According to PET-OMat-S+D3(BJ) (machine-learned potential), Ga4Te3Se [P3m1] (pressure: 6 GPa) (remark: without LO-TO splitting) has a highest phonon wavenumber at q = 0 (without LO–TO splitting) of 315 cm-1.
At the PBEsol level, AlRh2W [P4/mmm] shows an a-axis lattice constant of 2.811 Å, a c-axis length of 6.973 Å, a ρ of 12.55 g/cm³ and a mean nearest-neighbour distance of 2.605 Å.
According to LDA, NaCl-type SnAs has a density of states within about 0.4 eV of the Fermi energy of 0.342 states/eV per atom.
According to PBEsol, IrTiGe [P-6m2] (+1.5% [0001] uniaxial strain) (remark: without LO-TO splitting) has a highest phonon wavenumber at q = 0 (without LO–TO splitting) of 266 cm-1.
According to HSE06, AgSe [C2/m] (remark: doubtful: it relaxed to a cell whose proportions differ from the given one's by over 8%) has a mean atomic volume of 23 A^3/atom.
At the HSE12 level, In4Ni3Co [Im-3m] shows a wavenumber of the lowest-lying optical phonon at the Brillouin zone centre (negative if imaginary) of 78.47 cm-1.
According to SCAN, FeNaO6Br [P312] (remark: doubtful: it includes the strain energy of another functional's geometry) has an E_f of -0.7 eV per atom.
At the PBEsol+DMFT level, ZrCoF6 [R-3] shows a highest long-lived on-site d-electron moment in the paramagnetic (PM) phase of 2.922 μ_B and a highest instantaneous on-site magnetic moment of the d electrons of 2.936 μ_B.